Crystal & Case & Method & Remark & Result \\
\hline
amorphous InGaZnO4 (cooled at 270 K/ps) & O atom (bonded to 4 Zn; 3.45 Å from the defect) at an O vacancy holding two H (charge +2; as one H on metal and a hydroxyl; the missing O was bonded to 1 In, 1 Ga and 2 Zn; nearest metals Ga at 1.8 Å, Zn at 2.1 Å, In at 2.3 Å, Zn at 2.5 Å and Zn at 3.3 Å) & LAK on r2SCAN geometries & such values missed their lab check; a learned potential made the glass & quadrupole coupling C_Q of ¹⁷O 3.88 MHz \\
amorphous In-Ga oxide (In:Ga = 1:1) & O atom (bonded to 1 In and 2 Ga at 1.86 to 2.13 Å), defect-free, quenched sample 1 & r2SCAN with semicore states & such values missed their lab check; a learned potential made the glass & quadrupole coupling C_Q of ¹⁷O 4.74 MHz \\
amorphous phase of In-Ga-Zn-O with 4:2:3 cation stoichiometry & O atom (bonded to 3 In and 1 Ga; 3.19 Å from the defect) at an O vacancy (charge 0; the missing O was bonded to 2 In and 1 Ga; nearest metals Ga at 1.4 Å, In at 1.8 Å, In at 2.3 Å, Zn at 2.7 Å and Zn at 3.4 Å) & LAK on r2SCAN geometries & such values missed their lab check; a learned potential made the glass & quadrupole coupling C_Q of ¹⁷O -2.59 MHz \\
a-GaZnO (Ga:Zn = 1:5) & O atom (bonded to 4 Zn at 1.91 to 2.02 Å) (the higher in coupling of 2 such), pristine, quenched model 2 & r²SCAN & such values missed their lab check; a learned potential made the glass & quadrupole coupling C_Q of ¹⁷O -1.61 MHz; field-gradient asymmetry η 0.64 \\
amorphous In-Ga-Zn oxide (In:Ga:Zn = 2:2:1) & O atom (bonded to 1 In, 2 Ga and 1 Zn at 1.87 to 2.30 Å), defect-free, quenched sample 3 & r2SCAN with semicore states & such values missed their lab check; a learned potential made the glass & quadrupole coupling C_Q of ¹⁷O -2.64 MHz \\
amorphous phase of In-Ga-Zn-O with 2:1:1 cation stoichiometry & O atom (bonded to 1 In, 1 Ga and 2 Zn; 3.74 Å from the defect) at interstitial H (charge +1; as a hydroxyl; nearest metals Ga at 2.5 Å, In at 2.7 Å, In at 3.0 Å, In at 3.3 Å and Zn at 3.5 Å) & HSE06 on r2SCAN geometries & such values missed their lab check; a learned potential made the glass & quadrupole coupling C_Q of ¹⁷O -2.35 MHz \\
amorphous phase of In-Ga-Zn-O with 1:1:2 cation stoichiometry & O atom (bonded to 1 In, 1 Ga and 2 Zn at 1.90 to 2.25 Å), pristine, quenched model 4 & r2SCAN with semicore states & such values missed their lab check; a learned potential made the glass & quadrupole coupling C_Q of ¹⁷O 3.11 MHz \\
amorphous In2O3 & O atom (bonded to 3 In; 3.06 Å from the defect) at an O vacancy (charge 0; the missing O was bonded to 3 In; nearest metals In at 1.7 Å, In at 2.1 Å, In at 2.3 Å, In at 3.3 Å and In at 4.0 Å) & LAK on r2SCAN geometries & such values missed their lab check; a learned potential made the glass; the structure isn't a minimum in HSE06; it may ionize in a larger cell & quadrupole coupling C_Q of ¹⁷O 4.39 MHz \\
amorphous phase of In-Ga-Zn-O with 5:1:6 cation stoichiometry & O atom (bonded to 3 In and 1 Ga; 3.90 Å from the defect) at an O vacancy holding one H (charge +1; as H on metal; the missing O was bonded to 2 In and 2 Zn; nearest metals Zn at 2.2 Å, In at 2.2 Å, Zn at 2.6 Å, Zn at 2.6 Å and In at 2.7 Å) & r²SCAN & such values missed their lab check; a learned potential made the glass & quadrupole coupling C_Q of ¹⁷O 2.11 MHz; field-gradient asymmetry η 0.74 \\
amorphous In-Ga-Zn oxide (In:Ga:Zn = 1:3:2) & O atom (bonded to 1 In, 1 Ga and 2 Zn at 1.89 to 2.33 Å), defect-free, quenched sample 2 & r²SCAN & such values missed their lab check; a learned potential made the glass; the sign means little, as η is near 1 & quadrupole coupling C_Q of ¹⁷O -3.72 MHz; field-gradient asymmetry η 0.96 \\
amorphous phase of In-Ga-Zn-O with 1:1:4 cation stoichiometry & O atom (bonded to 2 In and 1 Ga; 3.20 Å from the defect) at an O vacancy (charge 0; the missing O was bonded to 2 In and 2 Zn; nearest metals In at 1.8 Å, In at 2.2 Å, Zn at 2.4 Å, Zn at 3.0 Å and Zn at 3.4 Å) & r²SCAN & such values missed their lab check; a learned potential made the glass; it may ionize in a larger cell & quadrupole coupling C_Q of ¹⁷O 4.56 MHz; field-gradient asymmetry η 0.37 \\
a-InZnO (In:Zn = 1:3) & O atom (bonded to 2 In and 2 Zn; 3.42 Å from the defect) at interstitial H (charge +1; as a hydroxyl; nearest metals Zn at 2.3 Å, In at 2.7 Å, Zn at 2.7 Å, Zn at 2.8 Å and In at 2.8 Å) & r²SCAN & such values missed their lab check; a learned potential made the glass & quadrupole coupling C_Q of ¹⁷O -2.38 MHz; field-gradient asymmetry η 0.74 \\
amorphous phase of In-Ga-Zn-O with 3:1:1 cation stoichiometry & O atom (bonded to 4 In; 2.66 Å from the defect) at an O vacancy holding one H (charge -1; as H on metal; the missing O was bonded to 3 In; nearest metals In at 1.8 Å, In at 1.9 Å, In at 2.1 Å, Ga at 3.5 Å and In at 3.7 Å) & LAK on r2SCAN geometries & such values missed their lab check; a learned potential made the glass; it may ionize in a larger cell; metals trap two of the electrons, and in HSE06 such forms are almost never as stable as charge +1 & quadrupole coupling C_Q of ¹⁷O -3.34 MHz \\
amorphous Ga-Zn oxide (Ga:Zn = 1:2) & O atom (bonded to 2 Ga and 1 Zn; 3.54 Å from the defect) at interstitial H (charge -1; as a hydroxyl; nearest metals Ga at 2.3 Å, Zn at 2.4 Å, Ga at 2.7 Å, Ga at 2.8 Å and Zn at 2.9 Å) & LAK on r2SCAN geometries & such values missed their lab check; a learned potential made the glass; metals trap two of the electrons, and in HSE06 such forms are almost never as stable as charge +1 & quadrupole coupling C_Q of ¹⁷O 5.09 MHz \\